Calculated properties

F-43m CdS(110) on P-43m Cu3NbSe4(110) was studied in r2SCAN+rVV10, where its work of separation per unit area equals 0.740 J m-2, its minimum atom–atom distance between film and substrate equals 2.19 angstrom and its dipole-induced potential shift at the interface equals 0.151 eV.
Within r2SCAN+rVV10, P63/mmc MoSe2(0001) on R-3c Al2O3(0001) is found to have a work of separation per unit area of 0.477 J m-2, a minimum atom–atom distance between film and substrate of 2.80 angstrom and a dipole-induced potential shift at the interface of -0.379 eV.
PdSi(101) (Pnma) on a NaBr(100) (Fm-3m) substrate, coincidence cell 2 was studied in r2SCAN+rVV10 (remark: this method failed a lab check: work of separation), where its work of separation per unit area equals 0.480 J m-2.
Within r2SCAN+rVV10, Ti$_2$AlN(0001) (P6$_3$/mmc) on a ZnSb$_2$O$_6$(101) (P4$_2$/mnm) substrate (remark: this method failed a lab check: work of separation) is found to have a work of separation per unit area of 5.12 J m-2.
Within r2SCAN+rVV10, TmMg(100) (Pm-3m) on a ZnAl$_2$O$_4$(100) (Fd-3m) substrate (remark: this method failed a lab check: work of separation) is found to have a work of separation per unit area of 4.20 J m-2.
Within r2SCAN+rVV10, TiSe$_2$(0001) (P-3m1) on an Al$_2$O$_3$(0001) (R-3c) substrate (remark: this method failed a lab check: work of separation) is found to have a work of separation per unit area of 0.449 J m-2.
BeO(10-10) (P6$_3$mc) on a BaSiO$_3$(001) (P2$_1$2$_1$2$_1$) substrate was studied in r2SCAN+rVV10, where its work of separation per unit area equals 1.53 J m-2, its minimum atom–atom distance between film and substrate equals 1.64 angstrom and its dipole-induced potential shift at the interface equals 1.92 eV.
ZnTe(110) (F-43m) on an AlInP$_2$(001) (P-4m2) [zincblende (100)] substrate was studied in r2SCAN+rVV10, where its work of separation per unit area equals 0.591 J m-2, its minimum atom–atom distance between film and substrate equals 2.29 angstrom and its dipole-induced potential shift at the interface equals 0.405 eV.